compound & system & functional & bond distance from lead to the nearest carboxyl oxygen of the ligand [Å] & longest bond distance between Pb and a carboxyl O of the ligand [Å] & Pb–N(amine) bond length [Å] \\
\hline
[Pb(C10H12N2O8)]2- (solvent: water) & roughly trigonal prismatic, singlet, ligand bound by 2 amine N and 4 carboxyl O; ligand, in any protonation state: ethylenediaminetetraacetate & B3LYP-D4/C-PCM with no outer waters & 2.555 & 2.668 & 2.612 \\